Simulation summary

- Al<sub>5</sub>NiSc<sub>3</sub> (P-62m, hexagonal): LDA near-Fermi-level density of states (DOS, window half-width ≈ 0.2 eV) 0.367 states/eV per atom
- ZrPd3 (Pm-3m): optB88-vdW near-Fermi-level density of states (DOS, window half-width ≈ 0.2 eV) 0.436 states/eV per atom, mean carrier speed at the Fermi energy 2.547 10⁵ m/s
- SrCaPt2Ga (Imm2): HSE06 near-Fermi-level density of states (DOS, window half-width ≈ 0.2 eV) 0.287 states/eV per atom
- GeSiC (Imm2, orthorhombic): r2SCAN+D3(BJ) near-Fermi-level density of states (DOS, window half-width ≈ 0.2 eV) 0.045 states/eV per atom
- HfTi4Mn (C2/m), -3.6% biaxial strain in the (001) plane, other dimensions held: LDA near-Fermi-level density of states (DOS, window half-width ≈ 0.2 eV) 0.871 states/eV per atom
- CoIrMnGe (F-43m, cubic), under 12 GPa: LAK near-Fermi-level density of states (DOS, window half-width ≈ 0.2 eV) 0.240 states/eV per atom, mean carrier speed at the Fermi energy 6.518 10⁵ m/s, spin polarisation near the Fermi level 74.80 %, largest atomic spin magnetic moment 3.555 Bohr magnetons
- Sc2RuIr (P4/mmm): PBEsol near-Fermi-level density of states (DOS, window half-width ≈ 0.2 eV) 0.417 states/eV per atom, mean carrier speed at the Fermi energy 6.401 10⁵ m/s, G<sub>Hill</sub> 75.84 GPa, aggregate Young's modulus Y (VRH) 198.2 GPa, second-order elastic constant C<sub>11</sub> 284.9 GPa, second-order elastic constant C<sub>12</sub> 114.9 GPa
- Al<sub>2</sub>GaN<sub>2</sub>As (I-4m2, tetragonal): HSE06 near-Fermi-level density of states (DOS, window half-width ≈ 0.2 eV) 0.065 states/eV per atom